Computed values

compound	system	method	remark	result
H2SO5-induced oxidation in water of the Ge–Si linkage in a GeH(SiH3)2–SiH3 cluster representing SiGe	microsolvated by 3 additional waters, 1 M etchant with its components preassociated, oxidation in a single step	ωB97M-V/SMD//B3LYP-D4	this method missed its lab check	Gibbs energy of the reactant complex relative to the separated reactants (25 °C) 36.4 kJ/mol; Gibbs energy of the product complex relative to the separated reactants (25 °C) -411.4 kJ/mol
aqueous-phase hydrolysis of the Si-Ge linkage by water in the SiH2(GeH3)-GeH3 cluster representing SiGe	1 extra explicit H2O, pure water, direct path, no adduct	r2SCAN-D4/SMD//B3LYP-D4	this method missed its lab check	Gibbs energy of the reactant complex relative to the separated reactants (25 °C) 21.5 kJ/mol; Gibbs energy of the transition state relative to the separated reactants (Si-O forms, Si-Ge breaks and H transfer, 25 °C) 136.5 kJ/mol; Gibbs energy of the product complex relative to the separated reactants (25 °C) -28.7 kJ/mol
the aqueous cleavage of the Ge-Si bond of GeH2(SiH3)-SiH3 (a cluster model of SiGe) by OH⁻	6 further explicit waters, etchant at 1 mol/L, direct path with no adduct	PBE0-D3(BJ)/SMD//B3LYP-D4	this method missed its lab check	Gibbs energy of the reactant complex relative to the separated reactants (25 °C) 32.1 kJ/mol; Gibbs energy of the intermediate relative to the separated reactants (with the bond broken and a new group on the center, 25 °C) 106.2 kJ/mol; Gibbs energy of the second transition state relative to the separated reactants (H transfer, 25 °C) 116.2 kJ/mol; Gibbs energy of the product complex relative to the separated reactants (25 °C) 31.6 kJ/mol
the aqueous cleavage of the Si-N bond of Si(NHSiH3)(NH2)2-NH2 (a cluster model of silicon nitride) by water (helped by NH3)	3 further explicit waters, etchant at 1 mol/L, associative path	PBE0-D3(BJ)/SMD//B3LYP-D4	this method missed its lab check	Gibbs energy of the reactant complex relative to the separated reactants (25 °C) 8.0 kJ/mol; Gibbs energy of the first transition state relative to the separated reactants (Si-O forms and H transfer, 25 °C) 57.8 kJ/mol; Gibbs energy of the first intermediate relative to the separated reactants (adduct, 25 °C) 56.5 kJ/mol; Gibbs energy of the second transition state relative to the separated reactants (H transfer, 25 °C) 53.3 kJ/mol; Gibbs energy of the second intermediate relative to the separated reactants (adduct, 25 °C) 3.5 kJ/mol; Gibbs energy of the third intermediate relative to the separated reactants (adduct, 25 °C) 0.1 kJ/mol
wet-chemical Ge-Si bond oxidation in SiGe (Ge(OH)3-SiH3 cluster) by aqueous H2O2 containing HCl	3 additional explicit water molecules, 1 M preassociated etchant, stepwise oxidation	LC-ωPBE-D3(BJ)/SMD//B3LYP-D4	this method missed its lab check	Gibbs energy of the reactant complex relative to the separated reactants (25 °C) 11.0 kJ/mol; Gibbs energy of the first intermediate relative to the separated reactants (with the bond broken and nothing in its place, 25 °C) 1.9 kJ/mol; Gibbs energy of the second transition state relative to the separated reactants (Si-O forms and 2 H transfers, 25 °C) 35.4 kJ/mol; Gibbs energy of the second intermediate relative to the separated reactants (with the bond broken and nothing in its place, 25 °C) 18.9 kJ/mol; Gibbs energy of the third intermediate relative to the separated reactants (with the bond broken and nothing in its place, 25 °C) -2.6 kJ/mol; Gibbs energy of the fourth transition state relative to the separated reactants (Ge-O forms, O-O breaks and 2 H transfers, 25 °C) 87.8 kJ/mol
the aqueous cleavage of the Ge-Si bond of GeH2(SiH3)-SiH3 (a cluster model of SiGe) by HF2⁻	6 further explicit waters, etchant at 1 mol/L, direct path with no adduct	ωB97M-V/SMD//B3LYP-D4	this method missed its lab check	Gibbs energy of the reactant complex relative to the separated reactants (25 °C) 26.8 kJ/mol; Gibbs energy of the transition state relative to the separated reactants (Si-F forms, Ge-F forms, Ge-Si breaks and H transfer, 25 °C) 161.5 kJ/mol; Gibbs energy of the product complex relative to the separated reactants (25 °C) 18.0 kJ/mol
the aqueous cleavage of the W-O bond of WO2(OH)-OWO2OH (a cluster model of WO3) by water	2 further explicit waters, in pure water, hydrolysis	PBE0-D3(BJ)/SMD//B3LYP-D4	this method missed its lab check; includes the metal's uptake of water; the metal may hold too few waters; forms with a further bridge, which can be much lower, were left out	Gibbs energy of the reactant complex relative to the separated reactants (25 °C) -22.6 kJ/mol; Gibbs energy of the product complex relative to the separated reactants (25 °C) 0.1 kJ/mol
wet-etch step in which aqueous OH⁻ breaks the Ge-O bond of the GeO2 cluster model Ge(OGeH3)(OH)2-OGeH3	associative attack at 1 molar etchant, with 3 more water molecules included explicitly	ωB97M-V/SMD//B3LYP-D4	this method missed its lab check	Gibbs energy of the reactant complex relative to the separated reactants (25 °C) -3.2 kJ/mol; Gibbs energy of the first transition state relative to the separated reactants (Ge-O forms and H transfer, 25 °C) 29.5 kJ/mol; Gibbs energy of the intermediate relative to the separated reactants (adduct, 25 °C) -10.9 kJ/mol; Gibbs energy of the second transition state relative to the separated reactants (Ge-O breaks, 25 °C) 27.5 kJ/mol; Gibbs energy of the product complex relative to the separated reactants (25 °C) 1.4 kJ/mol
the aqueous cleavage of the Si-O bond of Si(OH)2F-OSi(OH)3 (a cluster model of SiO2) by HF2⁻	4 further explicit waters, etchant at 1 mol/L, associative path	ωB97M-V/C-PCM//B3LYP-D4	this method missed its lab check	Gibbs energy of the reactant complex relative to the separated reactants (25 °C) -3.9 kJ/mol; Gibbs energy of the first transition state relative to the separated reactants (Si-F forms and H transfer, 25 °C) 20.0 kJ/mol; Gibbs energy of the intermediate relative to the separated reactants (adduct, 25 °C) -1.0 kJ/mol; Gibbs energy of the product complex relative to the separated reactants (25 °C) -18.9 kJ/mol
aqueous oxidation of the Ge-Ge bond of GeH-Ge at a corner of a ten-atom cage cut from germanium and capped with H, as on a (111) face (a cluster model of germanium) by HO2⁻	1 M etchant, +3 explicit H2O, multi-step oxidation	LC-ωPBE-D3(BJ)/SMD//B3LYP-D4	this method missed its lab check	Gibbs energy of the reactant complex relative to the separated reactants (25 °C) 14.8 kJ/mol; Gibbs energy of the intermediate relative to the separated reactants (with the bond whole, 25 °C) 124.3 kJ/mol; Gibbs energy of the second transition state relative to the separated reactants (Ge-O forms, Ge-Ge breaks, O-O breaks and H transfer, 25 °C) 148.4 kJ/mol; Gibbs energy of the product complex relative to the separated reactants (25 °C) -291.4 kJ/mol
aqueous cleavage of the Si-P bond in Si(OH)3-PH2 (cluster model of phosphorus-doped silicon) by HF2⁻	associative attack at 1 molar etchant, with 3 more water molecules included explicitly	r2SCAN-D4/SMD//B3LYP-D4	this method missed its lab check	Gibbs energy of the reactant complex relative to the separated reactants (25 °C) 0.1 kJ/mol; Gibbs energy of the first transition state relative to the separated reactants (Si-F forms, 25 °C) 47.0 kJ/mol; Gibbs energy of the first intermediate relative to the separated reactants (adduct, 25 °C) 25.5 kJ/mol; Gibbs energy of the second transition state relative to the separated reactants (Si-P breaks, 25 °C) 37.3 kJ/mol; Gibbs energy of the second intermediate relative to the separated reactants (with the bond broken and a new group on the center, 25 °C) 13.9 kJ/mol; Gibbs energy of the third transition state relative to the separated reactants (H transfer, 25 °C) 11.7 kJ/mol
the aqueous cleavage of the Si-O bond of Si-OH at a corner of the cage Si4O6, whose other corners bear H (a cluster model of SiO2) by H3PO4	3 further explicit waters, etchant at 1 mol/L, associative path	PBE0-D3(BJ)/SMD//B3LYP-D4	this method missed its lab check	Gibbs energy of the reactant complex relative to the separated reactants (25 °C) 3.1 kJ/mol; Gibbs energy of the first transition state relative to the separated reactants (Si-O forms, 25 °C) 40.0 kJ/mol; Gibbs energy of the first intermediate relative to the separated reactants (adduct, 25 °C) 32.5 kJ/mol
Si–C bond-breaking reaction in NH3-assisted aqueous hydrolysis of a low-k organosilicate, modeled by the Si(OH)F2-CH3 cluster	associative attack at 1 molar etchant, with 3 more water molecules included explicitly	DLPNO-CCSD(T)/CBS//B3LYP-D4 plus ωB97M-V/SMD solvation	this method missed its lab check	Gibbs energy of the reactant complex relative to the separated reactants (25 °C) 13.0 kJ/mol; Gibbs energy of the first transition state relative to the separated reactants (Si-O forms and H transfer, 25 °C) 53.4 kJ/mol; Gibbs energy of the intermediate relative to the separated reactants (adduct, 25 °C) 13.8 kJ/mol; Gibbs energy of the second transition state relative to the separated reactants (Si-C breaks and H transfer, 25 °C) 158.9 kJ/mol; Gibbs energy of the product complex relative to the separated reactants (25 °C) -77.0 kJ/mol
the aqueous cleavage of the Si-C bond of Si(OH)3-CH3 (a cluster model of a low-k organosilicate) by water	2 further explicit waters, in pure water, direct path with no adduct	ωB97M-V/SMD//B3LYP-D4	this method missed its lab check	Gibbs energy of the reactant complex relative to the separated reactants (25 °C) 13.6 kJ/mol; Gibbs energy of the transition state relative to the separated reactants (Si-O forms, Si-C breaks and 3 H transfers, 25 °C) 216.3 kJ/mol; Gibbs energy of the product complex relative to the separated reactants (25 °C) -75.2 kJ/mol
the aqueous cleavage of the Ge-Si bond of Ge(SiH3)(OH)2-SiH3 (a cluster model of SiGe) by OH⁻	no further explicit waters, etchant at 1 mol/L, associative path	LC-ωPBE-D3(BJ)/SMD//B3LYP-D4	this method missed its lab check; with so few waters the separated reactants lie too high, so the etchant seems too reactive	Gibbs energy of the reactant complex relative to the separated reactants (25 °C) -23.6 kJ/mol; Gibbs energy of the first transition state relative to the separated reactants (Ge-O forms and H transfer, 25 °C) 8.0 kJ/mol; Gibbs energy of the first intermediate relative to the separated reactants (adduct, 25 °C) -12.1 kJ/mol; Gibbs energy of the second transition state relative to the separated reactants (Ge-Si breaks, 25 °C) 27.3 kJ/mol; Gibbs energy of the second intermediate relative to the separated reactants (with the bond broken and a new group on the center, 25 °C) 24.0 kJ/mol; Gibbs energy of the third transition state relative to the separated reactants (H transfer, 25 °C) 35.0 kJ/mol
H3O⁺-assisted cleavage of the Al–O bond by HF in water for the AlCl2(H2O)-OAl(OH)2(H2O) cluster model of Al2O3	3 additional explicit water molecules, 1 M preassociated etchant, incoming ligand binds to the metal first	ωB97M-V/C-PCM//B3LYP-D4	this method missed its lab check; includes the metal's uptake of water; the metal may hold too few waters; forms with a further bridge, which can be much lower, were left out	Gibbs energy of the reactant complex relative to the separated reactants (25 °C) -105.3 kJ/mol; Gibbs energy of the first transition state relative to the separated reactants (Al-F forms and H transfer, 25 °C) -60.5 kJ/mol; Gibbs energy of the intermediate relative to the separated reactants (with the bond whole and a new group other than water on the metal, 25 °C) -133.6 kJ/mol; Gibbs energy of the second transition state relative to the separated reactants (Al-O breaks, 25 °C) -84.4 kJ/mol; Gibbs energy of the product complex relative to the separated reactants (25 °C) -88.3 kJ/mol
aqueous-phase hydrolysis of the Mo-O linkage by water in the MoO2(OH)-OMoO2OH cluster representing MoO3	3 extra explicit H2O, pure water, hydrolysis reaction	PBE0-D3(BJ)/SMD//B3LYP-D4	this method missed its lab check; includes the metal's uptake of water; the metal may hold too few waters; forms with a further bridge, which can be much lower, were left out	Gibbs energy of the reactant complex relative to the separated reactants (25 °C) -5.8 kJ/mol; Gibbs energy of the product complex relative to the separated reactants (25 °C) 20.9 kJ/mol
reaction of SiH2(SiH3)-H with H3O⁺ in water that cleaves the Si-H bond by acid hydrolysis (cluster model of silicon)	microsolvated by 3 additional H2O, c(etchant) = 1 mol/L, direct path without an adduct	DLPNO-CCSD(T)/CBS//B3LYP-D4 plus ωB97M-V/SMD solvation	this method missed its lab check; probably too high, as the hydronium must stay beside the bond	Gibbs energy of the reactant complex relative to the separated reactants (25 °C) 34.8 kJ/mol; Gibbs energy of the transition state relative to the separated reactants (Si-O forms, Si-H breaks and 2 H transfers, 25 °C) 142.7 kJ/mol
scission of the germanium–oxygen bond in Ge(OH)3-OSiH3 (a molecular model for the oxide of SiGe) by H3PO4 in water	associative attack at 1 molar etchant, with 4 more water molecules included explicitly	r2SCAN-D4/SMD//B3LYP-D4	this method missed its lab check	Gibbs energy of the reactant complex relative to the separated reactants (25 °C) 16.1 kJ/mol; Gibbs energy of the first transition state relative to the separated reactants (Ge-O forms, 25 °C) 30.2 kJ/mol; Gibbs energy of the first intermediate relative to the separated reactants (adduct, 25 °C) 11.1 kJ/mol; Gibbs energy of the second transition state relative to the separated reactants (H transfer, 25 °C) 25.6 kJ/mol; Gibbs energy of the second intermediate relative to the separated reactants (adduct, 25 °C) 36.7 kJ/mol; Gibbs energy of the third transition state relative to the separated reactants (Ge-O breaks, 25 °C) 38.9 kJ/mol
aqueous silicon–hydrogen bond oxidation in the Si(SiH3)3–H cluster model of Si with HO2⁻ as the oxidant	stepwise oxidation mechanism, +1 explicit H2O, 1 M etchant	DLPNO-CCSD(T)/CBS//B3LYP-D4 plus ωB97M-V/SMD solvation	this method missed its lab check; with so few waters the separated reactants lie too high, so the etchant seems too reactive	Gibbs energy of the reactant complex relative to the separated reactants (25 °C) 32.9 kJ/mol; Gibbs energy of the intermediate relative to the separated reactants (adduct, 25 °C) 17.3 kJ/mol; Gibbs energy of the second transition state relative to the separated reactants (H-O forms, Si-H breaks and O-O breaks, 25 °C) 69.6 kJ/mol; Gibbs energy of the product complex relative to the separated reactants (25 °C) -419.6 kJ/mol
H3O⁺-assisted cleavage of the Zr–O bond by HF in water for the Zr(OH)2F-OZr(OH)3 cluster model of ZrO2	3 additional explicit water molecules, 1 M preassociated etchant, incoming ligand binds to the metal first	LC-ωPBE-D3(BJ)/SMD//B3LYP-D4	this method missed its lab check; includes the metal's uptake of water; the metal may hold too few waters; forms with a further bridge, which can be much lower, were left out	Gibbs energy of the reactant complex relative to the separated reactants (25 °C) -137.8 kJ/mol; Gibbs energy of the second transition state relative to the separated reactants (2 H transfers, 25 °C) -133.0 kJ/mol; Gibbs energy of the third transition state relative to the separated reactants (Zr-O breaks, 25 °C) -122.9 kJ/mol
In–N bond cleavage in In(OH)2(H2O)-NH2 (a cluster model of InN) by H3PO4 in aqueous solution	extra explicit waters: 3, etchant: 1 M, path: new group binds to the metal first	ωB97M-V/C-PCM//B3LYP-D4	this method missed its lab check; includes the metal's uptake of water; the metal may hold too few waters	Gibbs energy of the reactant complex relative to the separated reactants (25 °C) -55.1 kJ/mol; Gibbs energy of the first intermediate relative to the separated reactants (with the bond whole and a new group other than water on the metal, 25 °C) -84.4 kJ/mol; Gibbs energy of the second transition state relative to the separated reactants (In-O forms, 25 °C) -61.1 kJ/mol; Gibbs energy of the second intermediate relative to the separated reactants (with the bond whole and a new group other than water on the metal, 25 °C) -80.1 kJ/mol; Gibbs energy of the third transition state relative to the separated reactants (In-N breaks, 25 °C) -29.5 kJ/mol
aqueous oxidation of the Si-Si bond of SiHF2-SiH3 (a silicon cluster model) by H2O2 with F⁻	3 additional explicit water molecules, 1 M preassociated etchant, stepwise oxidation	LC-ωPBE-D3(BJ)/SMD//B3LYP-D4	this method missed its lab check	Gibbs energy of the reactant complex relative to the separated reactants (25 °C) 18.3 kJ/mol; Gibbs energy of the first intermediate relative to the separated reactants (adduct, 25 °C) 9.1 kJ/mol; Gibbs energy of the second transition state relative to the separated reactants (3 H transfers, 25 °C) 30.3 kJ/mol; Gibbs energy of the second intermediate relative to the separated reactants (adduct, 25 °C) 8.2 kJ/mol; Gibbs energy of the third transition state relative to the separated reactants (Si-O forms, Si-Si breaks, O-O breaks and 3 H transfers, 25 °C) 59.4 kJ/mol; Gibbs energy of the product complex relative to the separated reactants (25 °C) -555.4 kJ/mol
Si-O cleavage by aqueous HF/H3PO4 in a Si(OSiH3)2(OH)-OH cluster representing SiO2	associative route in 1 M pre-associated etchant with 3 extra explicit solvent waters	r2SCAN-D4/SMD//B3LYP-D4	this method missed its lab check	Gibbs energy of the reactant complex relative to the separated reactants (25 °C) 21.5 kJ/mol; Gibbs energy of the first transition state relative to the separated reactants (Si-F forms and H transfer, 25 °C) 49.5 kJ/mol; Gibbs energy of the first intermediate relative to the separated reactants (adduct, 25 °C) 27.8 kJ/mol; Gibbs energy of the second intermediate relative to the separated reactants (adduct, 25 °C) 28.3 kJ/mol; Gibbs energy of the third transition state relative to the separated reactants (Si-O breaks, 25 °C) 43.8 kJ/mol; Gibbs energy of the product complex relative to the separated reactants (25 °C) -0.3 kJ/mol
the aqueous cleavage of the Si-Cl bond of Si(SiH3)3-Cl (a cluster model of silicon after a halogen's etch) by acid hydrolysis with H3O⁺	4 further explicit waters, etchant at 1 mol/L, associative path	ωB97M-V/SMD//B3LYP-D4	this method missed its lab check; probably too high, as the hydronium must stay beside the bond	Gibbs energy of the reactant complex relative to the separated reactants (25 °C) 29.8 kJ/mol; Gibbs energy of the intermediate relative to the separated reactants (adduct, 25 °C) 42.2 kJ/mol; Gibbs energy of the second transition state relative to the separated reactants (Si-Cl breaks and 2 H transfers, 25 °C) 50.9 kJ/mol; Gibbs energy of the product complex relative to the separated reactants (25 °C) 45.9 kJ/mol
aqueous cleavage of the Si-H bond of SiH-H on an edge of a ten-atom cage cut from silicon and capped with H, as on a (100) face (a cluster model of silicon) by HF2⁻ with NH4⁺	associative route in 1 M pre-associated etchant with 3 extra explicit solvent waters	PBE0-D3(BJ)/SMD//B3LYP-D4	this method missed its lab check	Gibbs energy of the reactant complex relative to the separated reactants (25 °C) 32.3 kJ/mol; Gibbs energy of the first transition state relative to the separated reactants (Si-F forms and 2 H transfers, 25 °C) 75.9 kJ/mol; Gibbs energy of the intermediate relative to the separated reactants (adduct, 25 °C) 60.8 kJ/mol; Gibbs energy of the second transition state relative to the separated reactants (Si-H breaks and H transfer, 25 °C) 85.0 kJ/mol; Gibbs energy of the product complex relative to the separated reactants (25 °C) -7.4 kJ/mol
the aqueous cleavage of the Ge-Si bond of GeH2F-SiH3 (a cluster model of SiGe) by HF2⁻	3 further explicit waters, etchant at 1 mol/L, associative path	LC-ωPBE-D3(BJ)/SMD//B3LYP-D4	this method missed its lab check	Gibbs energy of the reactant complex relative to the separated reactants (25 °C) 17.9 kJ/mol; Gibbs energy of the first intermediate relative to the separated reactants (adduct, 25 °C) 19.7 kJ/mol; Gibbs energy of the second intermediate relative to the separated reactants (with the bond broken and a new group on the center, 25 °C) 167.0 kJ/mol; Gibbs energy of the product complex relative to the separated reactants (25 °C) -2.2 kJ/mol
the aqueous cleavage of the Ge-O bond of Ge(OH)3-OSiH3 (a cluster model of SiGe's oxide) by water	6 further explicit waters, in pure water, associative path	PBE0-D3(BJ)/SMD//B3LYP-D4	this method missed its lab check	Gibbs energy of the reactant complex relative to the separated reactants (25 °C) 8.1 kJ/mol; Gibbs energy of the first intermediate relative to the separated reactants (adduct, 25 °C) 27.0 kJ/mol; Gibbs energy of the second intermediate relative to the separated reactants (adduct, 25 °C) 33.0 kJ/mol; Gibbs energy of the third transition state relative to the separated reactants (H transfer, 25 °C) 41.0 kJ/mol; Gibbs energy of the third intermediate relative to the separated reactants (adduct, 25 °C) 38.3 kJ/mol; Gibbs energy of the fourth transition state relative to the separated reactants (Ge-O breaks, 25 °C) 41.6 kJ/mol
Ge–F bond cleavage in Ge(OH)3-F by HF2⁻ in aqueous solution	associative attack at 1 molar etchant, with 3 more water molecules included explicitly	LC-ωPBE-D3(BJ)/SMD//B3LYP-D4	this method missed its lab check	Gibbs energy of the reactant complex relative to the separated reactants (25 °C) 11.3 kJ/mol; Gibbs energy of the first transition state relative to the separated reactants (Ge-F forms and H transfer, 25 °C) 24.2 kJ/mol; Gibbs energy of the intermediate relative to the separated reactants (adduct, 25 °C) -5.0 kJ/mol; Gibbs energy of the second transition state relative to the separated reactants (Ge-F breaks and H transfer, 25 °C) 20.3 kJ/mol; Gibbs energy of the product complex relative to the separated reactants (25 °C) -7.6 kJ/mol
Si–Si bond oxidation by H2O2 in the presence of HF in water (SiH(SiH3)(OH)-SiH3 cluster model of Si)	microsolvated by 3 additional waters, 1 M etchant with its components preassociated, oxidation in a single step	ωB97M-V/C-PCM//B3LYP-D4	this method missed its lab check	Gibbs energy of the reactant complex relative to the separated reactants (25 °C) 19.8 kJ/mol; Gibbs energy of the transition state relative to the separated reactants (2 Si-O bonds form, Si-Si breaks, O-O breaks and 3 H transfers, 25 °C) 101.7 kJ/mol; Gibbs energy of the product complex relative to the separated reactants (25 °C) -516.7 kJ/mol
wet-etch step in which aqueous OH⁻ breaks the Si-O bond of the SiO2 cluster model Si(OH)F2-OSiH3	associative attack at 1 molar etchant, with 4 more water molecules included explicitly	r2SCAN-D4/SMD//B3LYP-D4	this method missed its lab check	Gibbs energy of the reactant complex relative to the separated reactants (25 °C) -40.7 kJ/mol; Gibbs energy of the first transition state relative to the separated reactants (Si-O forms and H transfer, 25 °C) 4.2 kJ/mol; Gibbs energy of the first intermediate relative to the separated reactants (adduct, 25 °C) 3.1 kJ/mol; Gibbs energy of the second intermediate relative to the separated reactants (adduct, 25 °C) -55.3 kJ/mol; Gibbs energy of the third transition state relative to the separated reactants (Si-O breaks, 25 °C) -2.2 kJ/mol; Gibbs energy of the product complex relative to the separated reactants (25 °C) -38.1 kJ/mol
HF-mediated Si–N bond cleavage in the SiF3-N(SiH3)2 cluster model of SiN_x in water	associative attack at 1 molar etchant, with 2 more water molecules included explicitly	PBE0-D3(BJ)/SMD//B3LYP-D4	this method missed its lab check	Gibbs energy of the reactant complex relative to the separated reactants (25 °C) 30.8 kJ/mol; Gibbs energy of the first transition state relative to the separated reactants (Si-F forms and H transfer, 25 °C) 36.2 kJ/mol; Gibbs energy of the first intermediate relative to the separated reactants (adduct, 25 °C) 15.3 kJ/mol; Gibbs energy of the second transition state relative to the separated reactants (2 H transfers, 25 °C) 27.4 kJ/mol; Gibbs energy of the second intermediate relative to the separated reactants (adduct, 25 °C) 6.7 kJ/mol; Gibbs energy of the third transition state relative to the separated reactants (Si-O forms, 25 °C) 21.7 kJ/mol